First-principles data

crystal, functional, remark, result
elementary step TiF* → Ti* + F* on the (100) surface of TiN with mixed N/Ti termination, harmonic transition-state theory on optB88-vdW//rev-vdW-DF2, the same calculation in rev-vdW-DF2 missed its lab check on barriers, "log10 of the forward rate constant in s⁻¹ (200 °C) -1.0; log10 of the forward rate constant in s⁻¹ (300 °C) 1.3; log10 of the forward rate constant in s⁻¹ (400 °C) 3.0; log10 of the backward rate constant in s⁻¹ (300 °C, per site at unit coverages) 10.9"
ALD surface step Ni(CH₃NC(CH₃)NCH₂)* → Ni* + CH₃NC(CH₃)NCH₂* on the Al/Ni-terminated NiAl(110) slab, harmonic transition-state theory on r2SCAN+rVV10//rev-vdW-DF2, the same calculation in rev-vdW-DF2 missed its lab check on barriers, "log10 of the forward rate constant in s⁻¹ (200 °C) 6.9; log10 of the forward rate constant in s⁻¹ (300 °C) 7.9; log10 of the forward rate constant in s⁻¹ (400 °C) 8.6; log10 of the backward rate constant in s⁻¹ (300 °C, per site at unit coverages) 9.1"
AlHBr₂* → AlHBr* + Br* step on the Al-terminated γ-TiAl(110) slab, harmonic transition-state theory on optB88-vdW//rev-vdW-DF2, the same calculation in rev-vdW-DF2 missed its lab check on barriers, "log10 of the forward rate constant in s⁻¹ (200 °C) 9.3; log10 of the forward rate constant in s⁻¹ (300 °C) 9.8; log10 of the forward rate constant in s⁻¹ (400 °C) 10.2; log10 of the backward rate constant in s⁻¹ (300 °C, per site at unit coverages) 11.8; log10 of the reaction probability per collision from the gas (300 °C) 0.0"
reaction CHCHC(CC)CHCHCC* + O* → CCHC(CC)CHCHCC* + OH* on the Ru(0001) surface, harmonic transition-state theory on RPBE//rev-vdW-DF2, -, "log10 of the forward rate constant in s⁻¹ (200 °C, per site at unit coverages) -0.3; log10 of the forward rate constant in s⁻¹ (300 °C, per site at unit coverages) 2.1; log10 of the forward rate constant in s⁻¹ (400 °C, per site at unit coverages) 3.8; log10 of the backward rate constant in s⁻¹ (300 °C, per site at unit coverages) 5.3"